Calculated properties

At the DD-PBE0 on HSE06 geometries level, a complex of a Si atom occupying a Hf lattice site and a Mg atom occupying a Hf lattice site in ferroelectric orthorhombic HfO$_{2}$ (charge -3, spin 1/2, about C1 symmetry, nucleus: Hf with 7 O at 2.08 to 2.21 Å, 3.3 Å from the atom with the most spin) (remark: the electron may be partly the host's own; the isotropic part lacks core polarization) shows a ¹⁷⁷Hf Fermi contact hyperfine interaction of 8.38 MHz and a ¹⁷⁷Hf anisotropic hyperfine parameter b (A∥ = a + 2b) of 0.65 MHz.
At the G0W0@ωB97X-D3(BJ)//ωB97X-D3(BJ) level, gaseous Te(tBu)F (name: (tert-butyl)fluorotellurium) (remark: not checked against measurements) shows an E$_{B}$ of occupied level 8 (numbered from the HOMO, degenerate levels grouped) of 14.5 eV, an E$_{B}$ of occupied level 9 (numbered from the HOMO, degenerate levels grouped) of 14.5 eV, an E$_{B}$ of occupied level 10 (numbered from the HOMO, degenerate levels grouped) of 15.5 eV, an E$_{B}$ of occupied level 11 (numbered from the HOMO, degenerate levels grouped) of 15.6 eV, an E$_{B}$ of occupied level 12 (numbered from the HOMO, degenerate levels grouped) of 16.0 eV and an E$_{B}$ of occupied level 13 (numbered from the HOMO, degenerate levels grouped) of 18.0 eV.
According to PBEsol on HSE06 geometries, a complex of an O monovacancy and a Zn atom occupying a Sn lattice site in rutile SnO$_{2}$ (space group P4$_{2}$/mnm) (charge +1, spin 1/2, about Cs symmetry, nucleus: Sn with 6 O at 2.02 to 2.15 Å, 2.15 Å from the atom with the most spin) has a Voronoi spin population of the atom of -0.005 electrons.
According to r²SCAN, near-interface N vacancy in Al$_{2}$O$_{3}$/Al$_{0.25}$Ga$_{0.75}$N(0001) (3.5 Å into the Al0.25Ga0.75N from interface 2, the N face, (000-1), of Al0.25Ga0.75N against Al2O3, at a site bonded to 4 Ga, Fermi level at the VBM of Al0.25Ga0.75N, against N2 molecules) (remark: one site in one model; not checked against measurements) has an E^f (q = +2) of 1.04 eV, an E^f (q = +1) of 1.39 eV, an E^f (q = 0) of 4.07 eV and an E^f (q = -1) of 6.81 eV.
At the PBEsol on HSE06 geometries level, a Si dangling bond (backed by three N) with Sb in place of the Si (charge -2; 6.5 Å into the amorphous Si3N4 from the interface; nearest its centre are Sb at 0.0 Å, N at 2.1 Å and N at 2.2 Å) in a stack of SiO$_{2}$ film on Si$_{3}$N$_{4}$ (remark: atoms' shifts narrowly missed their lab check; one small model of the interface; the defect has rebonded away from its first site) shows a defect-induced initial-state N 1s core-level shift for one atom 2.1 Å from the defect center of -1.14 eV, a defect-induced initial-state N 1s core-level shift for one atom 2.2 Å from the defect center of -1.26 eV, a defect-induced initial-state N 1s core-level shift for one atom 2.4 Å from the defect center of -2.08 eV, a defect-induced initial-state Si 2p core-level shift for one atom 2.6 Å from the defect center of -1.79 eV, a defect-induced initial-state N 1s core-level shift for one atom 2.7 Å from the defect center of -0.57 eV and a defect-induced ΔE$_{B}$(Si 2p) (initial state, one atom 3.1 Å from the defect center, lower of 2 distinct values there) of -1.23 eV.
At the r²SCAN level, a B interstitial in Ni$_{2}$Al$_{3}$ (space group P$\bar{3}$m1) (most stable configuration, B on the site of a displaced Ni atom, 8 Al and 3 Ni neighboring B, host Ni left off lattice positions) (remark: rough, from a coarse k-mesh) shows an Ω$_{rel}$ of -1.9 Å3.
At the HSE06 on r2SCAN geometries level, an O atom (bonded to 3 Ga; 2.89 Å from the defect) at an O vacancy holding one H (charge -1; as H on metal; the missing O was bonded to 3 Ga and 1 Zn; nearest metals Ga at 1.6 Å, Ga at 1.7 Å, Ga at 2.3 Å, Zn at 2.6 Å and Ga at 3.4 Å) in amorphous Ga-Zn-O with Ga:Zn = 5:1 (remark: such values missed their lab check; a learned potential made the glass; metals trap two of the electrons) shows a NQCC C_Q for ¹⁷O of 4.10 MHz.
According to rev-vdW-DF2, WO$_{2}$Cl$_{2}$* → WO$_{2}$Cl* + Cl* over Si-terminated tetragonal WSi$_{2}$(112) in the presence of 4.8 CH$_{3}$ per nm² (periodic surface cell of 1.24 square nanometres) (remark: this method missed its lab check on clean surfaces' barriers; the barrier may be far too high, as the path may not begin at the reactant's lowest pose; the saddle has no imaginary mode on a rigid slab; the surface itself rearranges; the layer rearranges into a higher form than its reference, and a lower one may exist) has a transition-state energy referenced to the vapour-phase reactant of 0.06 eV and a change in apparent activation energy relative to the clean surface, both measured from the gas phase of 2.24 eV.